Computed values

TASK on r2SCAN+rVV10 geometries predicts that 2H-MoS2 (P63/mmc) doped on the S site to Se/(Se + S) = 6.25% (2.3×10²¹ cm⁻³) (non-SOC calculation, bulk layered phase, ordered array of charge-neutral dopants, undoped lattice constants from r2SCAN+rVV10) (remark: not checked against measurements) has an energy of the conduction valley at K relative to the valley between Γ and K (undoped host) of -0.072 eV and a change on doping in the energy of the conduction valley at K relative to the valley between Γ and K of 0.062 eV.